1. one substitutional Sb at a first-layer Si site on Mo/Si-terminated MoSi2(110) in its tetragonal form, antimony relaxes away from the ideal site: RPBE on rescaled rev-vdW-DF2 geometries (remark: the same calculation in rev-vdW-DF2 missed its lab check on pure metals) substitution energy (Sb taken from gaseous SbH3 minus 3/2 H2, Si returned to solid Si) -1.14 eV, segregation energy (from the like site 4.5 Å deep, negative if this site is favored) -2.31 eV
2. Sn_Si defect 0.5 Å beneath the Si/Ti-terminated (131) surface of C54 TiSi2, lattice constants ordered a < b < c: RPBE on rescaled rev-vdW-DF2 geometries (remark: the same calculation in rev-vdW-DF2 missed its lab check on pure metals) substitution energy (Sn taken from solid α-Sn, Si returned to solid Si) 0.44 eV, segregation energy (from the like site 4.6 Å deep, negative if this site is favored) -0.99 eV
3. Zr in place of one Ni atom 5.2 Å below the ferromagnetic Ni(100) surface: rev-vdW-DF2 (remark: this method missed its lab check on pure metals) substitution energy (Zr taken from solid Zr, Ni returned to ferromagnetic solid Ni) -0.97 eV
4. Sc_Ni defect 0.3 Å beneath the Ni/Si-terminated (111) surface of NiSi, lattice constants ordered b < a < c, scandium displaced from the site upon relaxation: rev-vdW-DF2 (remark: this method missed its lab check on pure metals; a host atom moved far off its site) substitution energy (Sc taken from solid Sc, Ni returned to ferromagnetic solid Ni) -0.18 eV
5. Pd in place of one Ta atom 3.7 Å below the N-terminated ε-TaN(10-11) surface: RPBE on rescaled rev-vdW-DF2 geometries (remark: the same calculation in rev-vdW-DF2 missed its lab check on pure metals; metastable, as a structure with a displaced host atom lies over 1 eV lower) substitution energy (Pd taken from solid Pd, Ta returned to solid Ta) 4.88 eV
6. Zr in place of one Ti atom 0.4 Å below the Si/Ti-terminated TiSi(210) surface, axes b < c < a: rev-vdW-DF2 (remark: this method missed its lab check on pure metals) substitution energy (Zr taken from solid Zr, Ti returned to solid Ti) -0.10 eV, segregation energy (from the like site 5.1 Å deep, negative if this site is favored) -0.07 eV
7. Ni substituting for one Al atom at a depth of 2.9 Å in Al-terminated NiAl(100): r²SCAN+rVV10 on rescaled rev-vdW-DF2 geometries (remark: the same calculation in rev-vdW-DF2 missed its lab check on pure metals; the clean slab may be magnetic) substitution energy (Ni taken from ferromagnetic solid Ni, Al returned to solid Al) 0.98 eV
8. Sb in place of one Ru atom 2.3 Å below the Ru(10-11) surface: RPBE on rescaled rev-vdW-DF2 geometries (remark: the same calculation in rev-vdW-DF2 missed its lab check on pure metals) substitution energy (Sb taken from gaseous SbH3 minus 3/2 H2, Ru returned to solid Ru) 0.12 eV, segregation energy (from the like site 4.4 Å deep, negative if this site is favored) 0.23 eV
9. Zr-for-Ta substitution in amorphous Ta40W35Si25, unweighted average over sites: PBEsol on r²SCAN geometries (remark: not checked against measurements; a learned potential made the glass; only 2 sites gave a value) substitution energy (against bulk Zr and bulk Ta) -0.06 eV